Task: estimate the r2SCAN result for MgNiGe (Pnma).
Answer: second-largest principal plasma energy ħω_p as a fraction of the largest 0.81, total solar absorptance of a smooth, flat surface 39 %, visible light transmittance of a film 10 nm thick 35 %, plasmonic figure of merit −ε′/ε″ at 633 nm 0.41, reflectivity at 633 nm 59 % and reflectance difference between polarizations at 633 nm 11 points

Q: What does r2SCAN give for LiY12Co6 (Im-3)?
A: The second-largest principal plasma energy ħω_p as a fraction of the largest is 1, the total solar absorptance of a smooth, flat surface is 43 %, the visible light transmittance of a film 200 nm thick is 0.00 %, the plasmonic figure of merit −ε′/ε″ at 555 nm is 0.09, the reflectivity at 555 nm is 53 % and the reflectance difference between polarizations at 555 nm is 0 points.

Q: What does r²SCAN+D4 give for TiTeSe (C2/m)?
A: The second-largest principal plasma energy ħω_p as a fraction of the largest is 0.93 and the total solar absorptance of a smooth, flat surface is 56 %.

Q: What does r2SCAN give for YNi3Si2 (Imma)?
A: The second-largest principal plasma energy ħω_p as a fraction of the largest is 0.77, the total solar absorptance of a smooth, flat surface is 49 %, the visible light transmittance of a film 10 nm thick is 34 %, the plasmonic figure of merit −ε′/ε″ at 633 nm is 0.00, the reflectivity at 633 nm is 43 % and the reflectance difference between polarizations at 633 nm is 22 points.

Q: What does r2SCAN give for Zr2PtSi2 (C2/m)?
A: The second-largest principal plasma energy ħω_p as a fraction of the largest is 0.89, the total solar absorptance of a smooth, flat surface is 47 %, the visible light transmittance of a film 10 nm thick is 24 %, the plasmonic figure of merit −ε′/ε″ at 633 nm is 0.00, the reflectivity at 633 nm is 51 % and the reflectance difference between polarizations at 633 nm is 9 points.

Q: What does r2SCAN give for CsCl-type LaCd (Pm-3m)?
A: The second-largest principal plasma energy ħω_p as a fraction of the largest is 1, the total solar absorptance of a smooth, flat surface is 40 %, the visible light transmittance of a film 200 nm thick is 0.00 %, the plasmonic figure of merit −ε′/ε″ at 555 nm is 0.39, the reflectivity at 555 nm is 60 % and the reflectance difference between polarizations at 555 nm is 0 points.

Q: What does r2SCAN give for LaCr2Si2C (P4/mmm)?
A: The second-largest principal plasma energy ħω_p as a fraction of the largest is 1, the total solar absorptance of a smooth, flat surface is 48 %, the visible light transmittance of a film 200 nm thick is 0.00 %, the plasmonic figure of merit −ε′/ε″ at 555 nm is 0.00, the reflectivity at 555 nm is 48 % and the reflectance difference between polarizations at 555 nm is 2 points.

Q: What does r2SCAN give for YCu2Si2 (I4/mmm)?
A: The second-largest principal plasma energy ħω_p as a fraction of the largest is 1, the total solar absorptance of a smooth, flat surface is 46 %, the visible light transmittance of a film 10 nm thick is 28 %, the plasmonic figure of merit −ε′/ε″ at 633 nm is 0.00, the reflectivity at 633 nm is 52 % and the reflectance difference between polarizations at 633 nm is 2 points.

Task: estimate the r2SCAN result for Tb2Mg (I4/mmm).
Answer: second-largest principal plasma energy ħω_p as a fraction of the largest 1, total solar absorptance of a smooth, flat surface 41 %, visible light transmittance of a film 10 nm thick 22 %, plasmonic figure of merit −ε′/ε″ at 350 nm 0.51, reflectivity at 350 nm 50 % and reflectance difference between polarizations at 350 nm 13 points

Task: estimate the r2SCAN result for Ti3Tc (Immm).
Answer: second-largest principal plasma energy ħω_p as a fraction of the largest 0.76, total solar absorptance of a smooth, flat surface 43 %, visible light transmittance of a film 200 nm thick 0.00 %, plasmonic figure of merit −ε′/ε″ at 555 nm 0.00, reflectivity at 555 nm 53 % and reflectance difference between polarizations at 555 nm 5 points

Q: What does r2SCAN give for Y2Cu2In (P4/mbm)?
A: The second-largest principal plasma energy ħω_p as a fraction of the largest is 0.66, the total solar absorptance of a smooth, flat surface is 41 %, the visible light transmittance of a film 10 nm thick is 34 %, the plasmonic figure of merit −ε′/ε″ at 633 nm is 0.23, the reflectivity at 633 nm is 54 % and the reflectance difference between polarizations at 633 nm is 8 points.

Task: estimate the r2SCAN result for Y3Th2 (R-3m).
Answer: second-largest principal plasma energy ħω_p as a fraction of the largest 1, total solar absorptance of a smooth, flat surface 30 %, visible light transmittance of a film 10 nm thick 15 %, plasmonic figure of merit −ε′/ε″ at 633 nm 0.41, reflectivity at 633 nm 69 % and reflectance difference between polarizations at 633 nm 3 points

Task: estimate the r2SCAN result for Rh13Pt3 (Amm2).
Answer: second-largest principal plasma energy ħω_p as a fraction of the largest 0.99, total solar absorptance of a smooth, flat surface 16 %, visible light transmittance of a film 10 nm thick 11 %, plasmonic figure of merit −ε′/ε″ at 532 nm 1.35, reflectivity at 532 nm 81 % and reflectance difference between polarizations at 532 nm 0 points

Task: estimate the r²SCAN+rVV10 result for Mn3Pd7 (Cmmm).
Answer: second-largest principal plasma energy ħω_p as a fraction of the largest 0.93, total solar absorptance of a smooth, flat surface 37 %, visible light transmittance of a film 10 nm thick 18 %, plasmonic figure of merit −ε′/ε″ at 633 nm 0.04, reflectivity at 633 nm 58 % and reflectance difference between polarizations at 633 nm 3 points

Q: What does r2SCAN give for ditungsten trinitride (P6_3/mmc)?
A: The second-largest principal plasma energy ħω_p as a fraction of the largest is 1, the total solar absorptance of a smooth, flat surface is 64 %, the plasmonic figure of merit −ε′/ε″ at 1064 nm is 0.00, the reflectivity at 1064 nm is 24 % and the reflectance difference between polarizations at 1064 nm is 8 points.

Task: estimate the r²SCAN+rVV10 result for Fe7Ga (I4/mmm).
Answer: second-largest principal plasma energy ħω_p as a fraction of the largest 1, total solar absorptance of a smooth, flat surface 37 %, visible light transmittance of a film 10 nm thick 27 %, plasmonic figure of merit −ε′/ε″ at 633 nm 0.17, reflectivity at 633 nm 53 % and reflectance difference between polarizations at 633 nm 2 points

Q: What does r2SCAN give for eta-W4Ni2C?
A: The second-largest principal plasma energy ħω_p as a fraction of the largest is 1, the total solar absorptance of a smooth, flat surface is 42 %, the visible light transmittance of a film 200 nm thick is 0.00 %, the plasmonic figure of merit −ε′/ε″ at 555 nm is 0.00, the reflectivity at 555 nm is 56 % and the reflectance difference between polarizations at 555 nm is 0 points.

Task: estimate the r2SCAN result for BaIrIn4 (Pmma).
Answer: second-largest principal plasma energy ħω_p as a fraction of the largest 0.78, total solar absorptance of a smooth, flat surface 43 %, visible light transmittance of a film 10 nm thick 19 %, plasmonic figure of merit −ε′/ε″ at 633 nm 0.12, reflectivity at 633 nm 61 % and reflectance difference between polarizations at 633 nm 13 points

Task: estimate the r2SCAN result for Ca4In3Ge4 (C2/m).
Answer: second-largest principal plasma energy ħω_p as a fraction of the largest 0.91, total solar absorptance of a smooth, flat surface 46 %, visible light transmittance of a film 200 nm thick 0.00 %, plasmonic figure of merit −ε′/ε″ at 555 nm 0.00, reflectivity at 555 nm 52 % and reflectance difference between polarizations at 555 nm 21 points

Task: estimate the r2SCAN result for Sc3Al (P6_3/mmc).
Answer: second-largest principal plasma energy ħω_p as a fraction of the largest 0.94, total solar absorptance of a smooth, flat surface 46 %, visible light transmittance of a film 10 nm thick 33 %, plasmonic figure of merit −ε′/ε″ at 633 nm 0.22, reflectivity at 633 nm 56 % and reflectance difference between polarizations at 633 nm 0 points

Task: estimate the r2SCAN result for InSnSb (P3m1).
Answer: second-largest principal plasma energy ħω_p as a fraction of the largest 0.94, total solar absorptance of a smooth, flat surface 21 %, visible light transmittance of a film 200 nm thick 0.00 %, plasmonic figure of merit −ε′/ε″ at 555 nm 1.09, reflectivity at 555 nm 78 % and reflectance difference between polarizations at 555 nm 1 points

Q: What does r2SCAN give for Mg2Zn17 (R-3m)?
A: The second-largest principal plasma energy ħω_p as a fraction of the largest is 1, the total solar absorptance of a smooth, flat surface is 20 %, the visible light transmittance of a film 200 nm thick is 0.00 %, the plasmonic figure of merit −ε′/ε″ at 555 nm is 1.05, the reflectivity at 555 nm is 79 % and the reflectance difference between polarizations at 555 nm is 1 points.

Q: What does r2SCAN give for Ti3CO2 (Fddd)?
A: The second-largest principal plasma energy ħω_p as a fraction of the largest is 0.78, the total solar absorptance of a smooth, flat surface is 33 %, the visible light transmittance of a film 200 nm thick is 0.00 %, the plasmonic figure of merit −ε′/ε″ at 555 nm is 1.02, the reflectivity at 555 nm is 68 % and the reflectance difference between polarizations at 555 nm is 5 points.

Task: estimate the r2SCAN result for HfZrN (Pmn2_1).
Answer: second-largest principal plasma energy ħω_p as a fraction of the largest 0.69, total solar absorptance of a smooth, flat surface 50 %, visible light transmittance of a film 10 nm thick 36 %, plasmonic figure of merit −ε′/ε″ at 633 nm 0.00, reflectivity at 633 nm 46 % and reflectance difference between polarizations at 633 nm 12 points

Q: What does r2SCAN give for tetragonal pentatantalum trisilicide?
A: The second-largest principal plasma energy ħω_p as a fraction of the largest is 0.85, the total solar absorptance of a smooth, flat surface is 44 %, the visible light transmittance of a film 10 nm thick is 20 %, the plasmonic figure of merit −ε′/ε″ at 250 nm is 0.00, the reflectivity at 250 nm is 44 % and the reflectance difference between polarizations at 250 nm is 0 points.

Task: estimate the r2SCAN result for Hf4SiN3 (P6_3/mmc).
Answer: second-largest principal plasma energy ħω_p as a fraction of the largest 1, total solar absorptance of a smooth, flat surface 32 %, visible light transmittance of a film 10 nm thick 20 %, plasmonic figure of merit −ε′/ε″ at 532 nm 0.78, reflectivity at 532 nm 68 % and reflectance difference between polarizations at 532 nm 5 points

Q: What does r²SCAN+rVV10 give for TlPr4Te3 (I4/mmm)?
A: The second-largest principal plasma energy ħω_p as a fraction of the largest is 1, the total solar absorptance of a smooth, flat surface is 56 %, the plasmonic figure of merit −ε′/ε″ at 800 nm is 0.02, the reflectivity at 800 nm is 48 % and the reflectance difference between polarizations at 800 nm is 7 points.

Task: estimate the r2SCAN result for Zr3Zn3N (Fd-3m).
Answer: second-largest principal plasma energy ħω_p as a fraction of the largest 1, total solar absorptance of a smooth, flat surface 46 %, visible light transmittance of a film 10 nm thick 30 %, plasmonic figure of merit −ε′/ε″ at 633 nm 0.01, reflectivity at 633 nm 52 % and reflectance difference between polarizations at 633 nm 0 points

Task: estimate the r2SCAN result for RhBiSb (P2_1/c) (remark: only rough, in a semimetal).
Answer: second-largest principal plasma energy ħω_p as a fraction of the largest 0.99

Q: What does r2SCAN give for Ta2Nb5W5 (C2/m)?
A: The second-largest principal plasma energy ħω_p as a fraction of the largest is 0.79, the total solar absorptance of a smooth, flat surface is 34 %, the visible light transmittance of a film 200 nm thick is 0.00 %, the plasmonic figure of merit −ε′/ε″ at 555 nm is 0.02, the reflectivity at 555 nm is 55 % and the reflectance difference between polarizations at 555 nm is 2 points.

Task: estimate the r2SCAN result for BaAu2Sn2 (P4/nmm).
Answer: second-largest principal plasma energy ħω_p as a fraction of the largest 1, total solar absorptance of a smooth, flat surface 39 %, visible light transmittance of a film 10 nm thick 34 %, plasmonic figure of merit −ε′/ε″ at 633 nm 0.33, reflectivity at 633 nm 55 % and reflectance difference between polarizations at 633 nm 14 points

Task: estimate the r2SCAN result for Fe8Al3 (R-3m).
Answer: second-largest principal plasma energy ħω_p as a fraction of the largest 1, total solar absorptance of a smooth, flat surface 38 %, visible light transmittance of a film 10 nm thick 27 %, plasmonic figure of merit −ε′/ε″ at 633 nm 0.15, reflectivity at 633 nm 56 % and reflectance difference between polarizations at 633 nm 1 points